Computed values

Al self-diffusion along the coincidence interface of Al(111) with N-terminated TiN(111), 13:12 lattice match, 16.1° rotation, strains of -1.7% and -1.7% in TiN / PBEsol (remark: the same calculation in r2SCAN missed its lab check; an idealized interface; the clean interface may be only metastable) / E_f(V_Al): 0.56 eV / energy of formation of an Al self-interstitial: 1.66 eV